DFT results

Compound & Space group & Case & Functional & Result \\
\hline
Sn2Ge3SiN8 & C2 & +2.4% biaxial strain in the (001) plane & MACE-MPA-0+D3(BJ) (machine-learned potential) & strain energy Es 13.82 meV per atom; mean in-plane normal stress in the tension-positive convention 7.255 GPa \\
CrAu₄ intermetallic & I4/m, no. 87 & +0.5% uniaxial strain along [100] & MACE-MPA-0 (machine-learned potential) & strain energy Es 0.098 meV per atom; σ (uniaxial, tension positive) 0.360 GPa \\